Compound & Symmetry & Theory & Result \\
\hline
orthorhombic InScO2Cl2 & Pmm2, orthorhombic & r2SCAN + spin-orbit coupling & spin-orbit-induced spin splitting in the valence band 0.00 meV; spin splitting of the conduction band 0.00 meV \\
trigonal RhHgCsCl6 & P312, trigonal & r2SCAN + spin-orbit coupling & spin-orbit-induced spin splitting in the valence band 26 meV; valence-band spin-splitting constant 0.14 eV Å; spin splitting of the conduction band 4 meV \\
orthorhombic GaBa3S4Cl & Pnma, orthorhombic & r2SCAN + spin-orbit coupling & spin-orbit-induced spin splitting in the valence band 0.00 meV; valence-band spin-splitting constant 0.00 eV Å; spin splitting of the conduction band 0.00 meV; conduction-band spin-splitting coefficient α 0.00 eV Å \\
monoclinic C12H8Ag2N4 & C2/c, monoclinic & r2SCAN + spin-orbit coupling & spin-orbit-induced spin splitting in the valence band 0.00 meV; valence-band spin-splitting constant 0.00 eV Å; spin splitting of the conduction band 0.00 meV; conduction-band spin-splitting coefficient α 0.00 eV Å \\
C18H9BBrF2N3 & P-1 & r2SCAN + spin-orbit coupling & spin-orbit-induced spin splitting in the valence band 0.00 meV; valence-band spin-splitting constant 0.00 eV Å; spin splitting of the conduction band 0.00 meV; conduction-band spin-splitting coefficient α 0.00 eV Å \\
trigonal CdSbAsO6 & P-31c, trigonal & r2SCAN + spin-orbit coupling & spin-orbit-induced spin splitting in the valence band 0.00 meV; valence-band spin-splitting constant 0.00 eV Å; spin splitting of the conduction band 0.00 meV; conduction-band spin-splitting coefficient α 0.00 eV Å \\
monoclinic C6H10CdCl4N2 & P21/c, monoclinic & r2SCAN + spin-orbit coupling & spin-orbit-induced spin splitting in the valence band 0.00 meV; valence-band spin-splitting constant 0.00 eV Å; spin splitting of the conduction band 0.00 meV; conduction-band spin-splitting coefficient α 0.00 eV Å \\
orthorhombic C9H9ClO & Fdd2, orthorhombic & r2SCAN + spin-orbit coupling & spin-orbit-induced spin splitting in the valence band 0.00 meV; spin splitting of the conduction band 0.00 meV \\
monoclinic RbCaN3H6 & C2/c, monoclinic & r2SCAN + spin-orbit coupling & spin-orbit-induced spin splitting in the valence band 0.00 meV; valence-band spin-splitting constant 0.00 eV Å; spin splitting of the conduction band 0.00 meV; conduction-band spin-splitting coefficient α 0.00 eV Å \\
Cs3HIBr & P21/m & r2SCAN + spin-orbit coupling & spin-orbit-induced spin splitting in the valence band 0.00 meV; valence-band spin-splitting constant 0.00 eV Å; spin splitting of the conduction band 0.00 meV; conduction-band spin-splitting coefficient α 0.00 eV Å \\
monoclinic InPbBr3 & P21/m, monoclinic & r2SCAN + spin-orbit coupling & spin-orbit-induced spin splitting in the valence band 0.00 meV; valence-band spin-splitting constant 0.00 eV Å; spin splitting of the conduction band 0.00 meV; conduction-band spin-splitting coefficient α 0.00 eV Å \\
C8H5F6NO4S2 & Fdd2 & r2SCAN + spin-orbit coupling & spin-orbit-induced spin splitting in the valence band 0.00 meV; spin splitting of the conduction band 1 meV \\
triclinic C2H2CuN3 & P-1, triclinic & r2SCAN + spin-orbit coupling & spin-orbit-induced spin splitting in the valence band 0.00 meV; valence-band spin-splitting constant 0.00 eV Å; spin splitting of the conduction band 0.00 meV; conduction-band spin-splitting coefficient α 0.00 eV Å \\
YS2 & C2/m & r2SCAN + spin-orbit coupling & spin-orbit-induced spin splitting in the valence band 0.00 meV; valence-band spin-splitting constant 0.00 eV Å; spin splitting of the conduction band 0.00 meV; conduction-band spin-splitting coefficient α 0.00 eV Å \\
orthorhombic Na2Mg3(SO4)3(OH)2·4H2O & Cmc21, orthorhombic & r2SCAN + spin-orbit coupling & spin-orbit-induced spin splitting in the valence band 1 meV; spin splitting of the conduction band 0.00 meV \\
trigonal Cu3FrO2 & P-3m1, trigonal & r2SCAN + spin-orbit coupling & spin-orbit-induced spin splitting in the valence band 0.00 meV; valence-band spin-splitting constant 0.00 eV Å; spin splitting of the conduction band 0.00 meV; conduction-band spin-splitting coefficient α 0.00 eV Å \\